Crystal & Symmetry & Functional & E_f [eV per atom] & lab value \\
\hline
BN & P63/mmc & r²SCAN & -1.38 & formation enthalpy -254 kJ/mol (hexagonal (graphite-like)) \\
RbScI3 & P63/mmc & r²SCAN+rVV10 & -1.46 & - \\
Rb2Ga2As2O7 & No. 164 & HSE & -1.73 & - \\
WFeP & No. 62 & r²SCAN & -0.28 & - \\